We ran r2SCAN with the RPA's correction on a neutral Nb vacancy in Nb3C (Pmmn) and found that its energy of a vacancy of the least electronegative element with the RPA's correction is 4.11 eV.
We ran r2SCAN with the RPA's correction on a neutral Al vacancy in fluorite-type PtAl2 and found that its energy of a vacancy of the least electronegative element with the RPA's correction is 2.53 eV.